First-principles data

cubic AlCoNiTa(110) (No. 216), 8.3 Å thin film by HISS => density of states within about 0.2 eV of the Fermi energy 0.521 states/eV per atom